Calculations on a free-standing (001) film of 6 cation layers cut from polar orthorhombic (Pca21) HfO2 (polar axis c, 1×2 cell, with 2 × (OH⁻ added on the positive face and H⁺ added on the negative face), doped with 1 Ta for Hf and 1 N for O per 52 Å² cell, dopants in the middle layers) with r2SCAN+rVV10 (remark: not checked against measurements) yield a mean Δ bond vector, doped vs undoped, cation layer 1 from the positive end of the polarization of 0.00 Å, a mean Δ bond vector, doped vs undoped, cation layer 2 from the positive end of the polarization of 0.01 Å, a mean Δ bond vector, doped vs undoped, cation layer 3 from the positive end of the polarization of 0.03 Å, a mean Δ bond vector, doped vs undoped, cation layer 4 from the positive end of the polarization of 0.08 Å, a mean Δ bond vector, doped vs undoped, cation layer 5 from the positive end of the polarization of 0.05 Å and a mean Δ bond vector, doped vs undoped, cation layer 6 from the positive end of the polarization of 0.03 Å.

With r2SCAN+rVV10, we obtain for a vacuum-separated Hf0.5Zr0.5O2 (-111) slab containing 6 cation layers and constructed from the monoclinic structure (space group P21/c) (Hf and Zr in alternate planes, bare, doped with 1 Ta for Hf and 1 N for O per 44 Å² cell, dopants in the middle layers) (remark: not checked against measurements) a mean doping-induced bond-vector change in cation layer 1 from the surface, averaged over both faces of 0.01 Å, a mean doping-induced bond-vector change in cation layer 2 from the surface, averaged over both faces of 0.03 Å and a mean doping-induced bond-vector change in cation layer 3 from the surface, averaged over both faces of 0.07 Å.

With r2SCAN+rVV10, we obtain for an unsupported (0001)-oriented slab of 6 cation layers from the P-3m1 hexagonal polymorph of La2O3 (1 scandium in place of lanthanum per 53 Å² cell, outermost cation layer, clean surfaces, 2×2, Miller indices from a 3.9×3.9×6.1 Å cell) (remark: not checked against measurements; includes a lasting rearrangement of the host) a mean change on doping in the bond vectors of cation layer 1, counted from the face near the dopants of 1.63 Å, a mean change on doping in the bond vectors of cation layer 2, counted from the face near the dopants of 0.50 Å, a mean change on doping in the bond vectors of cation layer 3, counted from the face near the dopants of 0.09 Å, a mean change on doping in the bond vectors of cation layer 4, counted from the face near the dopants of 0.05 Å, a mean change on doping in the bond vectors of cation layer 5, counted from the face near the dopants of 0.03 Å and a mean change on doping in the bond vectors of cation layer 6, counted from the face near the dopants of 0.03 Å.

With r2SCAN+rVV10, we obtain for a freestanding (001)-oriented ZrO2 thin film 6 cation layers thick, cut from the ferroelectric orthorhombic Pca2_1 phase (polarization axis c, 1×2 in-plane supercell with 2 OH⁻ bound to the positively poled face and 2 H⁺ to the negatively poled face, 1 Sn replacing Zr per 53 Å² in the latter's outermost cation layer) (remark: not checked against measurements) a mean Δ bond vector, doped vs undoped, cation layer 1 from the positive end of the polarization of 0.00 Å, a mean Δ bond vector, doped vs undoped, cation layer 2 from the positive end of the polarization of 0.00 Å, a mean Δ bond vector, doped vs undoped, cation layer 3 from the positive end of the polarization of 0.00 Å, a mean Δ bond vector, doped vs undoped, cation layer 4 from the positive end of the polarization of 0.01 Å, a mean Δ bond vector, doped vs undoped, cation layer 5 from the positive end of the polarization of 0.03 Å and a mean Δ bond vector, doped vs undoped, cation layer 6 from the positive end of the polarization of 0.06 Å.

Calculations on a free-standing (101) slab of tetragonal (P42/nmc) HfO2 with 6 cation layers (indices referred to a 3.6 × 3.6 × 5.2 Å cell, clean surfaces, 2 Dy substituting for Hf and 1 O vacancy per 45 Å² surface cell, dopants in the top cation layer) with r2SCAN+rVV10 (remark: not checked against measurements; the doped film is only metastable) yield a mean change on doping in the bond vectors of cation layer 1, counted from the face near the dopants of 0.40 Å, a mean change on doping in the bond vectors of cation layer 2, counted from the face near the dopants of 0.43 Å, a mean change on doping in the bond vectors of cation layer 3, counted from the face near the dopants of 0.11 Å, a mean change on doping in the bond vectors of cation layer 4, counted from the face near the dopants of 0.04 Å, a mean change on doping in the bond vectors of cation layer 5, counted from the face near the dopants of 0.01 Å and a mean change on doping in the bond vectors of cation layer 6, counted from the face near the dopants of 0.02 Å.

Calculations on a free-standing (101) slab of tetragonal (P42/nmc) ZrO2 with 6 cation layers (hkl referred to a 3.6×3.6×5.2 Å cell, p(1×2) surface cell, clean surfaces, 2 Al substituting Zr and 1 O vacancy per 91 Å², dopants in cation layer 2) with r2SCAN+rVV10 (remark: not checked against measurements; includes a move of the O vacancy to the surface) yield a mean change on doping in the bond vectors of cation layer 1, counted from the face near the dopants of 0.44 Å, a mean change on doping in the bond vectors of cation layer 2, counted from the face near the dopants of 0.30 Å, a mean change on doping in the bond vectors of cation layer 3, counted from the face near the dopants of 0.14 Å, a mean change on doping in the bond vectors of cation layer 4, counted from the face near the dopants of 0.04 Å, a mean change on doping in the bond vectors of cation layer 5, counted from the face near the dopants of 0.03 Å and a mean change on doping in the bond vectors of cation layer 6, counted from the face near the dopants of 0.03 Å.

Calculations on a vacuum-separated HfO2 (001) slab containing 6 cation layers and constructed from the monoclinic structure (space group P21/c) ((2×1) surface supercell, unpassivated, 2 N_O + 1 V_O per 53 Å², dopants in the subsurface (second) cation layer) with r2SCAN+rVV10 (remark: not checked against measurements) yield a mean change on doping in the bond vectors of cation layer 1, counted from the face near the dopants of 0.12 Å, a mean change on doping in the bond vectors of cation layer 2, counted from the face near the dopants of 0.33 Å, a mean change on doping in the bond vectors of cation layer 3, counted from the face near the dopants of 0.20 Å, a mean change on doping in the bond vectors of cation layer 4, counted from the face near the dopants of 0.04 Å, a mean change on doping in the bond vectors of cation layer 5, counted from the face near the dopants of 0.02 Å and a mean change on doping in the bond vectors of cation layer 6, counted from the face near the dopants of 0.01 Å.